Calculated properties

Task: estimate the r²SCAN on r²SCAN+rVV10 geometries result for an F atom (in C5HF6O2; bonded to C, and to Hf of the surface) of reacted hexafluoroacetylacetone (enol) (split into C5HF6O2 (on Hf) and H (on O)) on pristine (-111) facet of m-HfO2 (coverage 0.76 per nm²) (remark: other products may be lower).
Answer: net Bader charge of the fluorine atom in the ground state -0.68 e, QTAIM charge of F in the presence of the core hole, including the hole's charge 0.03 e and number of electrons gained by the adsorbate on core-hole formation from Bader analysis, which overestimates the charge transfer 0.10

Q: What does r²SCAN+rVV10//rev-vdW-DF2 give for HfZn22 (Fd-3m) (remark: not checked against measurements)?
A: The harmonic-level free energy change on formation from the elements at 200 °C is -0.059 eV per atom, the harmonic-level free energy change on formation from the elements at 300 °C is -0.059 eV per atom and the harmonic-level free energy change on formation from the elements at 400 °C is -0.059 eV per atom.

Task: estimate the HSE06 on r²SCAN+rVV10 geometries result for SrTiO3 (perovskite, 8 f.u. cell, 6 Sn in place of Ti) (one quasi-random cell, stress-free, space group P21) (remark: not checked against measurements).
Answer: calculated bandgap energy 4.32 eV

Q: What does r²SCAN-D4/SMD//B3LYP-D4 with no outer waters give for the aqueous conversion of [CoF4(OH)(H2O)]²⁻ (octahedral, singlet) to [CoF4(OH)]²⁻ (trigonal bipyramidal, quintet) (balanced by liquid water) (remark: not checked against measurements)?
A: The ΔG⦵ at 25 °C is -28.5 kJ/mol.

Q: What does rev-vdW-DF2 give for CH3CCH2 on Al-terminated gamma-TiAl(110)?
A: The d_min(C–Al), adsorbate C to surface Al is 2.01 Å, the d_min(C–Ti), adsorbate C to surface Ti is 2.29 Å, the d_min(H–Ti), adsorbate H to surface Ti is 2.01 Å, the length of the longest C-H bond within the adsorbed species is 1.16 Å and the longest C-C bond length in the adsorbate is 1.53 Å.

Q: What does r²SCAN+rVV10 give for a 2-atom Sn cluster on monolayer MoS2 (lowest form found, unreacted with the surface) (remark: this method missed its lab check)?
A: The energy released per atom when isolated adatoms aggregate into the cluster (positive if exothermic) is 0.77 eV, the adatom detachment energy (one atom, final state an isolated adatom) is 1.55 eV and the mean adsorption energy per atom relative to free atoms (positive = exothermic) is 1.96 eV.

Task: estimate the rev-vdW-DF2 result for SiClF2 adsorbed on Ru/Si-terminated CsCl-type RuSi(110).
Answer: d_min(Si–Ru), adsorbate Si to surface Ru 2.35 Å, d_min(Cl–Ru), adsorbate Cl to surface Ru 2.58 Å, length of the F–Si bond in the adsorbed state 1.61 Å and length of the Si–Cl bond in the adsorbed state 2.21 Å

Task: estimate the RPBE on r²SCAN+rVV10 geometries result for isolated Ca atom on substrate-free 1H-MoS2 single layer with two side-by-side through-thickness S divacancies (remark: the same calculation in r2SCAN+rVV10 missed its lab check; a lower state that displaces an atom of the sheet isn't counted).
Answer: binding energy at the global-minimum site with respect to the free atom, positive if bound 3.33 eV and ΔE at the most stable site, relative to an adatom on the defect-free sheet -2.58 eV

Q: What does optB88-vdW//rev-vdW-DF2 give for the reaction SiI2N(C(CH3)(NCH3))(CH3)* → Me-amd* + SiI2* on Ni-terminated δ-Ni2Si(100) (axes b < a < c) (Me-amd: N,N'-dimethylacetamidinate) (remark: the same calculation in rev-vdW-DF2 missed its lab check; the barrier may be too low, as DFT didn't follow the whole path)?
A: The transition-state energy relative to the adsorbed reactant is 0.21 eV.

Task: estimate the r²SCAN+rVV10 result for tetragonal (P42/nmc) Hf0.5Zr0.5O2 with Se on 3.12% of the anion sites (stress-free, one quasi-random Hf16Zr16O62Se2 cell) (remark: not checked against measurements; the tetragonal cell is distorted, and is tetragonal only on average).
Answer: average high-frequency dielectric constant ε_∞ 5.11

Task: estimate the DD-PBE0 on HSE06 geometries result for F on O's site next to a vacancy of Ge in rutile GeO2 (P42/mnm) (charge -2, spin 1/2, about Cs symmetry, nucleus: O with 2 Ge at 1.77 to 1.78 Å, 2.79 Å from the atom with the most spin, mean of 2 alike) (remark: the sign means little, as η is near 1).
Answer: ¹⁷O NQCC -6.91 MHz

Task: estimate the DFT (PBEsol) result for the (11-25) twin boundary in WC-type WC (remark: not checked against measurements).
Answer: work of separation 5.74 J/m2

Task: estimate the r²SCAN with HSE06 band edges + a polaron self-interaction correction result for Be on Si's site in alpha-quartz SiO2 (P3221) (remark: an unsure finite-size correction; such peaks were too low in GaN).
Answer: E_em (radiative e⁻ capture, initial charge -1) 1.97 eV

Task: estimate the HSE06 on r²SCAN geometries result for Pt on Si's site at the 30° Shockley partial in Si (Fd-3m) (Burgers vector 1/6⟨112⟩, line along ⟨110⟩, glide plane (111), core structure: glide set, with its core atoms paired along the line, one defect per 15.4 Å of line) (remark: not checked against measurements).
Answer: bulk defect level (0/-1) above E_v 0.88 eV

Q: What does transition-state theory on r²SCAN+rVV10 give for the reaction BuSH → C4H9S* + H* (by C-H scission; BuSH = butanethiol) on bare Rh(111) (0.99 nm² cell, gas at 10 Pa) (remark: this method missed its lab check on sticking probabilities; a lower path may exist; assumes that the H is carried off; r2SCAN+rVV10's magnetism here may be an artefact; with estimated vibrations)?
A: The log10 of the net rate per site in s⁻¹ at 150 °C, for this reaction in the absence of competing ones is 4.4, the log10 of the net rate per site in s⁻¹ at 250 °C, for this reaction in the absence of competing ones is 4.4, the log10 of the net rate per site in s⁻¹ at 350 °C, for this reaction in the absence of competing ones is 4.3 and the log10 of the net rate per site in s⁻¹ at 450 °C, for this reaction in the absence of competing ones is 4.3.

Task: estimate the PBE0-D3(BJ) result for gaseous Cu(hfac)(C2Me2) (C2Me2: 2-butyne, hfac: hexafluoroacetylacetonato).
Answer: central-atom-to-ligand Cu-O distance 1.945 Å, central-atom-to-ligand Cu-C distance 1.939 Å, intrinsic atomic orbital (IAO) charge of the central Cu atom 0.91 e and net atomic charge of the central copper atom by Bader partitioning 0.75 e

Q: What does RPBE//rev-vdW-DF2 give for CH3CHOH on W(110) (remark: the same calculation in rev-vdW-DF2 missed its lab check)?
A: The formation energy referenced to gas-phase CH4, H2O and H2 is 2.06 eV.

Task: estimate the r²SCAN on HSE06 geometries result for Mg at the Al position in alpha-Al2O3 (charge +1, spin 1, about C1 symmetry, nucleus: Al with 6 O at 1.83 to 1.99 Å, 6.31 Å from the atom with the most spin) (remark: the isotropic part lacks core polarization).
Answer: a_iso(²⁷Al) -9.78 MHz and ²⁷Al dipolar hyperfine coupling b (A_∥ = a_iso + 2b) 0.27 MHz

Task: estimate the r2SCAN meta-GGA result for V_O in amorphous In-Ga-Zn-O (In:Ga:Zn = 4:1:1 at. ratio) (174-atom sample no. 2) (remark: a learned potential made the glass; not checked against measurements).
Answer: all-O-site mean energy relative to the global minimum found, q = +2, each site only locally optimized 1.47 eV and width (σ) of the energy distribution over all O sites, q = +2, each only locally relaxed 0.56 eV

Q: What does ωB97M-V/C-PCM//B3LYP-D4 give for the aqueous cleavage of the Ga-O bond of [Ga(H2O)5-OH2]³⁺ by water (3 further explicit waters, in pure water, water exchange) (remark: this method missed its lab check; the change with temperature is unreliable; continuum solvation is poor at so high a charge; ωB97M-V's barriers on metals are below measured ones)?
A: The common logarithm of the transition-state theory (TST) rate per bond per second in pure water at 80 °C is 2.8 and the common logarithm of the transition-state theory (TST) rate per bond per second in pure water at 160 °C is 4.6.

Task: estimate the r²SCAN+rVV10 with HSE06 band edges result for Ru in an interstitial position in GeAsSe (Pnna) (with the pure elements as reservoirs) (remark: a lower state may be missing; not checked against measurements).
Answer: defect formation energy at mid-gap 1.90 eV and equilibrium charge state for a mid-gap Fermi level 0.00 e

Task: estimate the r²SCAN+rVV10//rev-vdW-DF2 result for the reaction NH2* → NH* + H* on Ir(211) (remark: not checked against measurements).
Answer: reaction energy relative to isolated adsorbed species, without coadsorbate interactions 0.07 eV

Q: What does rev-vdW-DF2 give for MoO2(HBr)(NH) adsorbed on Mo/N-terminated β-Mo2N(001) (remark: some starts fell apart, so it may be short-lived)?
A: The shortest adsorbate-surface Mo-Mo bond length is 2.65 Å, the d_min(N–Mo), adsorbate N to surface Mo is 2.03 Å, the d_min(O–Mo), adsorbate O to surface Mo is 2.01 Å, the length of the Mo–Br bond in the adsorbed state is 3.03 Å, the length of the Br–H bond in the adsorbed state is 1.49 Å and the length of the Mo–N bond in the adsorbed state is 1.93 Å.

Q: What does r2SCAN meta-GGA give for interstitial O in bixbyite In2O3 (Ia-3) (charge +2, atom: O with 2 O at 1.44 to 1.46 Å and 1 In at 2.40 Å, part of the defect)?
A: The net Bader charge on O in the ground state is -0.20 e and the O Bader charge variation ΔQ with respect to the perfect lattice is 1.09 e.

Q: What does transition-state theory with Eckart tunneling on PBE0-D3(BJ)//ωB97X-D3(BJ) give for the protonolysis reaction SiCl(CH3)3(g) + HCl(g) → SiCl2(CH3)2(g) + CH4(g) (remark: the same calculation in ωB97M-V missed its lab check on rates)?
A: The log₁₀ of the rate coefficient in cm³ molecule⁻¹ s⁻¹ at 100 °C in the high-pressure limit is -33.1, the log₁₀ of the rate coefficient in cm³ molecule⁻¹ s⁻¹ at 200 °C in the high-pressure limit is -28.9, the log₁₀ of the rate coefficient in cm³ molecule⁻¹ s⁻¹ at 300 °C in the high-pressure limit is -26.2 and the log₁₀ of the rate coefficient in cm³ molecule⁻¹ s⁻¹ at 400 °C in the high-pressure limit is -24.2.

Q: What does B2GP-PLYP-D3(BJ)//ωB97X-D3(BJ) give for gaseous SiF(OH) (name: fluoro(hydroxo)silicon) (remark: not checked against measurements)?
A: The vertical ionization energy is 10.41 eV and the IE_ad is 9.77 eV.

Task: estimate the r²SCAN with HSE06 band edges result for Cu in an interstitial position in ferroelectric LiNbO3 (R3c) (remark: a lower state may be missing; the guest may have taken a host atom's site).
Answer: ZPL (h⁺ capture at q = +1) 2.93 eV, Franck–Condon relaxation energy on hole trapping by the +1 charge state 1.08 eV, ⟨ħω⟩ (h⁺ capture, initial q = +1) 47 meV, lower bound on the electron–phonon coupling strength (Huang–Rhys S) for hole capture at defect charge +1 23.2, crossing-point barrier for nonradiative multiphonon hole capture by the center in charge state +1 0.79 eV and 300 K emission peak width (FWHM) for capture of a VBM hole by the +1 charge state 0.62 eV

Task: estimate the scalar-relativistic MP2 result for an isolated Cl⁰–Rb⁰ atom pair (lowest electronic state found, relative to the separate atoms) (remark: not checked against measurements).
Answer: pair potential V(r) at r = 0.4 Å 2298.9 eV, pair potential V(r) at r = 0.45 Å 1682.7 eV, pair potential V(r) at r = 0.5 Å 1225.0 eV, pair potential V(r) at r = 0.6 Å 696.3 eV, pair potential V(r) at r = 0.7 Å 434.7 eV and pair potential V(r) at r = 0.8 Å 286.7 eV

Q: What does B2GP-PLYP-D3(BJ)//ωB97X-D3(BJ) give for the gas-phase dissociation IrMe → Ir + CH3 (remark: not checked against measurements)?
A: The bond dissociation energy at 0 K is 2.86 eV.

Q: What does rev-vdW-DF2//r²SCAN+rVV10 give for (ethylcyclopentadienyl)(pyrrolyl)ruthenium adsorbed on a full inhibitor layer of butanethiol (bound by BuSH → C4H9S* + ½ H2; 5.7 per nm²) on bare Ru(0001) (1.57 nm² cell) (remark: not checked against measurements)?
A: The molecular ΔE_ads (negative for binding) is -0.44 eV.

Q: What does rev-vdW-DF2 give for the step Al(CH3)* + H* ⟶ CH4* + Al* on the mixed Al/Rh-terminated RhAl(110) slab (remark: this method puts whole depositions too far uphill)?
A: The reaction energy relative to isolated adsorbed species, without coadsorbate interactions is 0.73 eV.

Q: What does a collision-limit estimate on r²SCAN-D4//PBE0-D3(BJ) give for the gas-phase reaction SiMe(NH2)3 → SiMe(NH2)2 + NH2 (remark: not checked against measurements)?
A: The maximum possible log10 k∞ at 200 °C, k∞ in s⁻¹ is -28.8, the maximum possible log10 k∞ at 300 °C, k∞ in s⁻¹ is -20.4 and the maximum possible log10 k∞ at 400 °C, k∞ in s⁻¹ is -14.5.